DFT results

HoCoC2 [Amm2] | r²SCAN | free-carrier plasma energy without interband screening: 2.29 eV | minimum unscreened plasma energy over polarizations: 2.06 eV | lowest bulk plasmon energy: 17.76 eV | solar absorptance of an opaque sample: 56 % | daylight transmission at 10 nm thickness: 39 % | spectral width of the hyperbolic regime: 0.39 eV
ThMn12 [I-4m2] | r²SCAN | net magnetic moment μ: 0.00 μ_B/atom
C24H27N3O8SZn [P1] | r²SCAN+rVV10 | C 2p electron count per atom (filled states): 2.8 | barycentre of the filled part of the C 2p band referenced to the valence band edge E_v: -4.59 eV | O 2p electron count per atom (filled states): 4.8 | barycentre of the filled part of the O 2p band referenced to the valence band edge E_v: -3.29 eV | S 3p electron count per atom (filled states): 1.5 | barycentre of the filled part of the S 3p band referenced to the valence band edge E_v: -6.89 eV
CoFeGe2O6 [C2/c] | r²SCAN+U | slope of ln(magnetic moment) vs. ln(volume): 0.02 | hydrostatic bulk modulus: 130 GPa